{"formula": "LiSc3", "sg": "Pm-3m", "xc": "DFT-PBEsol", "remark": "doubtful: the cell and its end members may not have kept one structure", "mixing energy relative to Sc and Li in the Fm-3m structure [meV per atom]": 198.4}